Calculated properties

Ca₃Zn(SeO₃)₄ (I4₁/a) by r2SCAN + spin-orbit coupling => VB spin splitting 0.00 meV, valence-band spin-splitting coefficient α 0.00 eV Å, conduction-electron spin splitting 0.00 meV, conduction-band spin-splitting constant α 0.00 eV Å
TlCd₂InCl₈ (C2/m) by r2SCAN+rVV10 shifted to the HSE06 gap => long-wavelength index of refraction 1.88, high-frequency dielectric constant ε∞ 3.53, n(589 nm) 1.93, optical birefringence (λ → ∞) 0.052, birefringence at a wavelength of 589 nm 0.057, Vd 25
Sr2YSnO6 (P21/c) by r²SCAN => saturation magnetization 0.080 T, spin polarization P at the Fermi energy -100 %
Sc₂HfCo (Pnma) by r²SCAN => ε″ (interband, 0.5 eV) 48, ε″ (interband, 0.75 eV) 32, ε″ (interband, 1 eV) 30, ε″ (interband, 1.25 eV) 27, ε″ (interband, 1.5 eV) 27, ε″ (interband, 2 eV) 22